Computed values

| formula | symmetry | system | functional | remark | result | measured |
|---|---|---|---|---|---|---|
| NbWSi4 | C2/m | +0.75% uniaxial strain along [010] | PET-OMAD-S (machine-learned potential) | - | strain energy per atom 0.646 meV atom⁻¹; uniaxial stress (+ tensile, − compressive) 1.938 GPa | - |
| α-quartz germanium dioxide | - | - | HSE06 | - | calculated band gap 5.10 eV | band gap 6.6 eV (hexagonal, quartz type) |
| orthorhombic CsBaBr3 | Pnma | - | GGA-PBE | - | ρ 3.579 g/cc; average nearest-neighbor distance 3.323 Å; cell length a 8.969 Å; unit cell dimension b 12.28 Å; lattice parameter c 8.591 Å; average nearest-neighbor distance at the 6-coordinate Ba site 3.239 Å | CsBaBr3 (phase not stated): density 3.8 g/cm³ (single crystal, Eu-doped) |
| Bi2InSbTe6 | - | two-dimensional structure, both in-plane lattice constants changed by +1.5% | r²SCAN | doubtful | IP 5.52 eV | - |